## originally bare, Si–O–Si-bridged α-quartz SiO2(0001) to which HCl has been added at 0.7 per nm², recoil ejection of Cl from the surface, kick along the outward normal to the Cl atom, which has 1 Cl-Si bond to the surface and is outermost, 1.44 nm² cell at 0 K, one trajectory after a recoil of 6.191 eV
r²SCAN molecular dynamics results
attractive force drawing Cl back to the surface after 10.3 fs: 3.60 eV/Å
attractive force drawing Cl back to the surface after 20.8 fs: 3.14 eV/Å
attractive force drawing Cl back to the surface after 34.3 fs: 2.40 eV/Å
attractive force drawing Cl back to the surface after 52.3 fs: 1.04 eV/Å
attractive force drawing Cl back to the surface after 76.3 fs: 0.55 eV/Å
attractive force drawing Cl back to the surface after 104.8 fs: 0.23 eV/Å